Simulation summary

Crystal  Space group  System  Method  Remark  Result
C3 N6 Y2(101̄1)  R3̄c  outermost layer CN₂, subsurface N  r²SCAN  -  filled surface states above valence top 0.93 eV; tensile surface stress averaged over directions 0.3 N/m
TlCrO3  Pnma  (121) surface, ending in O over 2 O  r²SCAN+U  -  filled surface states above valence top 0.10 eV; tensile surface stress averaged over directions 1.4 N/m
CaNiCoF₆ (calcium nickel cobalt fluoride)  P4₂nm  (100) facet, outermost layer 2 F, subsurface F  r²SCAN+U  -  filled surface states above valence top 0.26 eV; tensile surface stress averaged over directions 0.4 N/m
WSiO5  C2/c  (001) surface, ending in half a plane of SiO over O  r²SCAN  -  filled surface states above valence top 0.55 eV; tensile surface stress averaged over directions -1.6 N/m
CuV4O11  Cm  (010) surface, ending in CuV4O11 over CuV4O11  r²SCAN  -  filled surface states above valence top 0.41 eV; tensile surface stress averaged over directions 0.0 N/m
Co1 S1 Sb1(100)  Pbca  outermost layer SbS, subsurface Co  r²SCAN  -  filled surface states above valence top 0.16 eV; empty surface states below conduction bottom 0.35 eV; tensile surface stress averaged over directions -0.1 N/m
BaMoF₆ (barium molybdenum fluoride)  P1̄  (101̄) facet, outermost layer F, subsurface F, F and BaMo  r²SCAN+U  -  filled surface states above valence top 0.38 eV; tensile surface stress averaged over directions 0.8 N/m
spinel Si₃N₄(100)  -  outermost layer half a plane of Si, subsurface Si₂N₄  r²SCAN  -  filled surface states above valence top 0.54 eV; empty surface states below conduction bottom 3.14 eV; tensile surface stress averaged over directions 0.9 N/m
Ba3P4O13  P-1  (10-1) surface, ending in Ba over Ba and O  r²SCAN  -  filled surface states above valence top 0.30 eV; tensile surface stress averaged over directions 0.1 N/m
cubic perovskite KMnF3  Pm-3m  (110) surface, ending in half a plane of F over KMnF  r²SCAN+U  -  filled surface states above valence top 0.18 eV; empty surface states below conduction bottom 0.12 eV; tensile surface stress averaged over directions 0.5 N/m
TaVO4  C2/m  (010) surface, ending in TaVO4 over TaVO4  r²SCAN+U  -  filled surface states above valence top 0.15 eV; tensile surface stress averaged over directions 2.1 N/m
zircon-type TmVO₄(100)  -  outermost layer O, subsurface TmVO₂  r²SCAN  4f levels left out  filled surface states above valence top 0.40 eV; tensile surface stress averaged over directions 1.6 N/m
Ba₅Bi₂O₁₀ (barium bismuth oxide)  Cc  (010) facet, outermost layer Ba₂O₂, subsurface O  r²SCAN  -  filled surface states above valence top 0.15 eV; empty surface states below conduction bottom 0.64 eV; tensile surface stress averaged over directions 0.2 N/m
Ba1 Nb2 O11 P2(011̄14)  R3̄c  outermost layer O, subsurface half a plane of O and O  r²SCAN  -  filled surface states above valence top 1.37 eV; empty surface states below conduction bottom 0.52 eV; tensile surface stress averaged over directions 0.6 N/m
LaSeF  P63/mmc  (0001) surface, ending in half a plane of Se over LaF  r²SCAN  -  filled surface states above valence top 0.45 eV; tensile surface stress averaged over directions -0.4 N/m
K₂TiF₆ (potassium titanium fluoride)  P3̄m1  (011̄1) facet, outermost layer 2 F, subsurface F  r²SCAN  -  filled surface states above valence top 0.21 eV; tensile surface stress averaged over directions 0.4 N/m